{"compound": "tantalum niobium cobalt germanide (Ta3NbCo4Ge4)", "space_group": "No. 215", "system": "+1% [110] uniaxial strain, lateral dimensions fixed", "method": "DFT (r2SCAN)", "theoretical Eg (direct) [eV]": 1.694}
{"compound": "SnBiSe3", "space_group": "R-3", "method": "PET-OMat-S+D3(BJ) (machine-learned potential)", "minimum optical phonon frequency ω_min at the Γ point (imaginary modes negative) [1/cm]": 28.08}
{"compound": "Ba2CuAgN", "space_group": "P4/mmm", "method": "DFT (r2SCAN)", "(ρλ)_c [10⁻¹⁶ Ω m²]": 12.98}
{"compound": "cesium thallium fluoride (Cs4TlF5)", "space_group": "No. 79", "method": "DFT (r2SCAN)", "hole effective mass mh* harmonically averaged over directions [m0]": 2.429}
{"compound": "sodium aluminum tin selenide (NaAlSnSe4)", "space_group": "No. 82", "method": "DFT (PBEsol)", "E_f [eV per atom]": -0.7}
{"compound": "cesium potassium zirconium fluoride (CsKZrF6)", "space_group": "No. 149", "method": "DFT (r2SCAN)", "GH [GPa]": 6.42, "VRH-averaged elastic modulus E [GPa]": 17.04, "Poisson's ratio from the Hill-averaged bulk and shear moduli": 0.326, "polycrystalline longitudinal sound velocity [km/s]": 2.877, "transverse acoustic velocity vT in polycrystalline form [km/s]": 1.462}
{"compound": "ordered Cs0.5Rb0.5Br", "space_group": "No. 123", "method": "DFT (r2SCAN)", "E_f [eV per atom]": -2.1}
{"compound": "Al4As4Ga2NP", "space_group": "No. 8", "system": "shear strain of +3% between the [001] and [010] directions", "method": "DFT (PBEsol)", "E_strain [meV atom⁻¹]": 2.798, "shear stress [GPa]": 1.503}
{"compound": "intermetallic MgIr2Ga", "space_group": "No. 123", "method": "DFT (r2SCAN)", "cell volume per atom [Å³/atom]": 14}
{"compound": "neodymium gold zinc silicide (Nd2AuZnSi2)", "space_group": "No. 187", "system": "at p = 6 GPa", "method": "LDA (VWN)", "net magnetization [μB per atom]": 1.2}
{"compound": "lithium indium bismuth chloride (Li2InBiCl6)", "space_group": "No. 148", "method": "DFT (PBEsol)", "remark": "without LO-TO splitting", "highest phonon wavenumber at q = 0 (without LO–TO splitting) [1/cm]": 277}
{"compound": "PdAu2InSb", "space_group": "P3m1", "system": "on the lattice of PdNi2InSb", "method": "MS-PBEl", "theoretical energy band gap [eV]": 0.0}
{"compound": "Cd2Hg2STe3", "space_group": "No. 25", "method": "DFT (PBEsol)", "remark": "without LO-TO splitting", "highest phonon wavenumber at q = 0 (without LO–TO splitting) [1/cm]": 233}
{"compound": "zirconium tin selenide (Zr3SnSe8)", "space_group": "No. 166", "method": "r²SCAN+D3(BJ)", "density of states within about 0.4 eV of the Fermi energy [states/eV per atom]": 0.176, "maximum phonon frequency at Γ (simulation cell) [1/cm]": 256.6, "mixing energy relative to SnSe2 and ZrSe2 in the R-3m structure [meV atom⁻¹]": 43.95}
{"compound": "cadmium magnesium sulfide (CdMg2S3)", "space_group": "No. 119", "method": "DFT-LDA", "theoretical Eg (direct) [eV]": 2.363}
{"compound": "hexagonal InGaO3", "space_group": "P63/mmc", "system": "at 3 GPa", "method": "DFT (r2SCAN)", "remark": "without LO-TO splitting", "highest phonon wavenumber at q = 0 (without LO–TO splitting) [1/cm]": 690}